Computed values

| Compound | Space group | Functional | Strongest Raman line [cm-1] | Strongest Raman line percent of area | Strongest Raman line efficiency [×10⁻⁹ per cm per sr] | Total Raman efficiency [×10⁻⁹ per cm per sr] | Mean electronic permittivity |
|---|---|---|---|---|---|---|---|
| Ba2YInSe5 | Cmc21 | r2SCAN+rVV10 and r2SCAN | 174 | 22 | 1100 | 5100 | 6.10 |